| formula | symmetry | system | method | result |
|---|---|---|---|---|
| AgCu3Pt | I4mm | V_Pt×, 45-atom cell | OFR2 | average DOS within approximately ±0.4 eV of the Fermi level 0.381 states/eV per atom |
| CaCuPtGe2 | I-4m2 | Hf substituting for Ca, 1 in 5 | optB88-vdW | average DOS within approximately ±0.4 eV of the Fermi level 0.431 states/eV per atom |
| Sc4SbS3 | P63/mmc | Pb substituting for Sb, 1 in 6 | OFR2 | average DOS within approximately ±0.4 eV of the Fermi level 0.528 states/eV per atom |
| Al6ScTi | P4/mmm | - | vdW-DF | average DOS within approximately ±0.4 eV of the Fermi level 0.440 states/eV per atom |
| Al3Pd5 | Pbam | - | r²SCAN+rVV10 | average DOS within approximately ±0.4 eV of the Fermi level 0.313 states/eV per atom |
| Sc6PtSn2 | P31m | - | HSE | average DOS within approximately ±0.4 eV of the Fermi level 0.820 states/eV per atom |
| Ga4IrLa2Pd3 | P-4m2 | - | r²SCAN-L | average DOS within approximately ±0.4 eV of the Fermi level 0.643 states/eV per atom |
| GeLa2Ni2Si | P4mm | Ni_Ge×, 24-atom cell | LDA | average DOS within approximately ±0.4 eV of the Fermi level 0.831 states/eV per atom |
| Ti3AlC | Pm-3m | - | SCAN | average DOS within approximately ±0.4 eV of the Fermi level 0.640 states/eV per atom |
| Nb5Se2 | I4/mmm | - | HSE06+D3(BJ) | average DOS within approximately ±0.4 eV of the Fermi level 0.549 states/eV per atom |
| Cr4GeSe8 | R-3m | Mn_Cr (site 2 of 2), 1 in 8 | r²SCAN+rVV10 | average DOS within approximately ±0.4 eV of the Fermi level 0.382 states/eV per atom; spin polarization near EF 61.29 %; total magnetization of the cell 21.36 Bohr magnetons; maximum spin magnetic moment on a single atom 3.421 Bohr magnetons |
| fcc Ir | Fm-3m | Ta substituting for Ir, 1 in 27 | HSE03 | average DOS within approximately ±0.4 eV of the Fermi level 0.673 states/eV per atom |
| Nb14SnZn | P4/mmm | V_Nb× (site 3 of 5), 32-atom cell | HSE | average DOS within approximately ±0.4 eV of the Fermi level 0.705 states/eV per atom |
| Cd4PdPt6Y4Zn | Cm | - | vdW-DF2 | average DOS within approximately ±0.4 eV of the Fermi level 0.425 states/eV per atom |
| Mo3Nb2W6 | C2/m | - | BEEF-vdW | average DOS within approximately ±0.4 eV of the Fermi level 0.502 states/eV per atom |
| Cu3O3S2Sr2 | Imm2 | - | GGA-PBEsol | average DOS within approximately ±0.4 eV of the Fermi level 0.489 states/eV per atom |
| Ti4Ni2O | Fd-3m | N substituting for O, 1 in 4 | GGA-PBEsol | average DOS within approximately ±0.4 eV of the Fermi level 1.084 states/eV per atom; total magnetization of the cell 0.000 Bohr magnetons; maximum spin magnetic moment on a single atom 0.000 Bohr magnetons |
| AgCuS4Sb | Imma | Cu_Sb×, 28-atom cell | v2-sregTM | average DOS within approximately ±0.4 eV of the Fermi level 0.484 states/eV per atom |
| Ir3MoZr4 | I4/mmm | - | rMS-RPBEl | average DOS within approximately ±0.4 eV of the Fermi level 0.484 states/eV per atom |
| Mg9Si5 | P63/m | Pt substituting for Si (site 3 of 3), 1 in 10 | HISS | average DOS within approximately ±0.4 eV of the Fermi level 0.183 states/eV per atom |
| 1T-zirconium ditelluride | P-3m1 | Ag_Zr, 1 in 9 | OFR2 | average DOS within approximately ±0.4 eV of the Fermi level 0.400 states/eV per atom |
| Ca2Pd3Sb4 | I4/mmm | Pd_i×, 36-atom cell | rev-vdW-DF2 | average DOS within approximately ±0.4 eV of the Fermi level 0.396 states/eV per atom |
| Pd9TaZn2 | P4/mmm | V_Zn×, 48-atom cell | HSE | average DOS within approximately ±0.4 eV of the Fermi level 0.548 states/eV per atom |
| CrV11 | Cmmm | - | r²SCAN | average DOS within approximately ±0.4 eV of the Fermi level 1.493 states/eV per atom |